DFT results

Bi2Sr3Se6 [R-3m], +1.2% strain applied along the [1-100] axis
functional: rev-vdW-DF2
average electron effective mass: 0.22 mₑ